Q: What does the study of doping limits (r2SCAN+rVV10, against HSE06's band edges) give for Cu2MgIn2S5 (No. 8)?
A: The n-type doping limit below the conduction-band bottom is 0.34 eV, the p-type doping limit above the valence-band top is 0.18 eV and the lower doping limit is 0.18 eV.